DFT results

According to transition-state theory on ωB97M-V//r²SCAN+rVV10, the reaction O-H* + Si(nPr)(OMe)3 → O-Si(nPr)(OMe)2* + MeOH (first ligand exchange) on a-SiO2 surface, OH coverage 4.1 nm⁻² (1.45 nm² slab cell) (remark: r2SCAN+rVV10 missed its lab check on barriers; one patch of a glass that a learned potential made) has a log10 of the rate constant in s⁻¹ from the adsorbed state at 100 °C of -6.9, a log10 of the rate constant in s⁻¹ from the adsorbed state at 200 °C of -2.8, a log10 of the rate constant in s⁻¹ from the adsorbed state at 300 °C of -0.1 and a log10 of the rate constant in s⁻¹ from the adsorbed state at 400 °C of 1.8.

At the DD-PBE0 on r²SCAN+rVV10 geometries level, perovskite CaTiO3 with 2 Al substituting for Ti and 1 O vacancy per 8 formula units (lowest-energy config. found, stress σ = 0, s.g. P1) (remark: not checked against measurements) shows a calculated Eg of 3.9 eV.

According to r²SCAN+rVV10, the reaction HfCl4 → HfCl3* + Cl* (dissociative adsorption) on monolayer h-BN (periodic cell with a 1.35 nm² cross section) (remark: the saddle may be that of another motion; charges from the smooth valence density) has a Bader atomic charge on the reacting B centre at the saddle point of 2.23 e, a Bader atomic charge on the reacting N centre at the saddle point of -2.24 e, a Bader atomic charge on the reacting Hf centre at the saddle point of 2.31 e and a Bader atomic charge on the reacting Cl centre at the saddle point of -0.73 e.

At the transition-state theory on optB88-vdW//r²SCAN+rVV10 level, the reaction PhPO3H2 → C6H6O3P* + H* (by O-H scission; PhPO3H2 = phenylphosphonic acid) on clean Ru(0001) surface (surface cell area 1.01 nm², p = 10 Pa) (remark: r2SCAN+rVV10 missed its lab check on sticking probabilities) shows a log10 of the net rate per site in s⁻¹ at 150 °C, ignoring competing reactions of 4.3, a log10 of the net rate per site in s⁻¹ at 250 °C, ignoring competing reactions of 4.3, a log10 of the net rate per site in s⁻¹ at 350 °C, ignoring competing reactions of 4.2 and a log10 of the net rate per site in s⁻¹ at 450 °C, ignoring competing reactions of 4.2.

According to DFT (r2SCAN), the interface joining the (111) face of fcc copper to the (110) face of CsCl-type IrAl (from bottom to top, interface supercell of 12:5 surface cells, strain no more than 1.7%, close-packed rows 5° off those of the crystal before) (remark: an idealized interface) has an interplanar distance across the Cu/IrAl interface (Cu lower, IrAl upper) of 2.21 Å, a d_min(Cu–Al) across the lower Cu/upper IrAl interface of 2.51 Å and a d_min(Cu–Ir) across the lower Cu/upper IrAl interface of 2.58 Å.

According to DFT (r2SCAN), silicon-doped InAs (F-43m) with a dopant concentration of 2.8×10²⁰ atoms/cm³ (1.56% of the indium replaced) (neutral dopant in a periodic supercell, lattice parameters fixed at undoped r2SCAN+rVV10 values, -43m site symmetry) (remark: not checked against measurements) has a mean Si nearest-neighbour bond length of 2.418 Å, a magnitude of the Si off-centring from the lattice site of 0.00 Å and a mean NN distance dNN of the replaced atom (undoped host) of 2.634 Å.

According to RPBE//r²SCAN+rVV10, the reaction 1/2 Cl2(g) → Cl(surface) on initially bare Ge(100), with buckled dimers (p(2×2)), after adsorbing 1.6 Cl per nm² (1.28 nm² cell) (remark: r2SCAN+rVV10 missed its lab check on metals) has a coverage-averaged reaction energy, 0 → this coverage of -1.83 eV.

According to PBEsol ΔSCF on r²SCAN+rVV10 geometries, a surface Ti atom (bonded to 3 O, and to 2 O of the adsorbate; 0.6 Å above the adsorbate-free surface's top heavy atom) beside reacted O2 (turned into HO2 (with H from the slab, on Ti)) on TiN(111), with a full layer of O in the places of the next N, and H on one O in three (coverage 1.08 per nm²) (remark: its lab check passed, but had no case like this; an idealized termination; other products may be lower) has a Ti 2p3/2 core-level shift with respect to the substrate line of 1.05 eV.

At the r²SCAN+rVV10//rev-vdW-DF2 level, scission of surface-bound CH2OH into surface-bound CH2 and OH on the Al/Ir termination of IrAl(110) (remark: the same calculation in rev-vdW-DF2 missed its lab check) shows a barrier height from the adsorbed reactant to the transition state of 0.45 eV.

According to r²SCAN-D4/SMD//B3LYP-D4 with 12 explicit outer waters, the complexation of aqueous [WO(OH)3(H2O)2] by HF to form [WOF(OH)2(H2O)2] with loss of H2O (remark: not checked against measurements, and ωB97M-V/SMD's mean absolute error on binding constants is 1.8 log units) has a log_10 K (25 °C) of 3.4.

At the harmonic transition-state theory on rev-vdW-DF2 level, the reaction Rh(acac)2* + O* → Rh(acac)* + CH3C(O)2CHC(CH3)O* on Rh(111) (acac: acetylacetonate) (remark: this method missed its lab check on barriers; close to its periodic image, so may depend on the cell's size; DFT didn't follow the whole path) shows a lg(kf/s⁻¹) at 200 °C, site-normalised, unit coverages of -9.0, a lg(kf/s⁻¹) at 300 °C, site-normalised, unit coverages of -4.8, a lg(kf/s⁻¹) at 400 °C, site-normalised, unit coverages of -1.8 and a log10 kb (s⁻¹ per site, unit coverages) at 300 °C of 7.9.

At the RPBE on rescaled r²SCAN geometries level, a free-standing (110) nanofilm (thickness 1.14 nm) of Cu in Fm-3m, cubic (9 monolayers) shows a DOS at EF of 0.299 states/(eV atom).